According to hybrid DFT (HSE06), As on Si's site next to N on O's site in alpha-quartz SiO2 (P3221) (charge -1, spin 1/2, about C1 symmetry, nucleus: Si with 4 O at 1.60 to 1.63 Å, 3.08 Å from the atom with the most spin) (remark: this charge is never the stable one; the isotropic part lacks core polarization) has a principal ²⁹Si hyperfine value (smallest in size) of 9.68 MHz, a principal ²⁹Si hyperfine value (middle in size) of 11.7 MHz and a principal ²⁹Si hyperfine value (largest in size) of 12.7 MHz.
According to hybrid DFT (HSE06), an interstitial ruthenium atom (Ru(i)) in diamond cubic silicon (Fd-3m) (charge 0, spin 1, about Td symmetry, nucleus: Si with 4 Si at 2.33 to 2.35 Å, 4.79 Å from the atom with the most spin, mean of 4 alike) (remark: the isotropic part lacks core polarization) has a principal ²⁹Si hyperfine value (smallest in size) of 4.68 MHz, a principal ²⁹Si hyperfine value (middle in size) of 4.68 MHz and a principal ²⁹Si hyperfine value (largest in size) of 5.14 MHz.